We ran PBE+U on Pb₂FeGe₂O₇ (space group #113) and found that its largest spin moment on one atom is 3.710 μB. When ilmenite-type manganese metastannate (+2.25% [112̄0]/[0001] shear strain) is calculated with PBEsol (remark: not the ground state), the largest spin moment on one atom is 4.435 μB, the energy relative to the unstrained cell is 0.710 meV/atom and the shear stress is 0.845 GPa.